- amorphous Al2O3 with 7.2 OH/nm², reaction C4H7O2* + H* → nPrCOOH at a full inhibitor layer of butanoic acid (bound by nPrCOOH + OH* → C4H7O2* + H2O; 4.5 per nm²), 1.11 nm² supercell: transition-state theory on r2SCAN+rVV10 (remark: this method missed its lab check on layers' densities and losses; one patch of a glass that a learned potential made; the slab has a lower form) Arrhenius Ea of the forward reaction at 250 °C 1.22 eV, log10 A_fwd (pre-exponential in s⁻¹, T = 250 °C) 13.2, log10 of the first-order rate constant of the forward reaction in s⁻¹ at 250 °C 1.5, log10(k_−1/s⁻¹) for the reverse step at 250 °C 10.5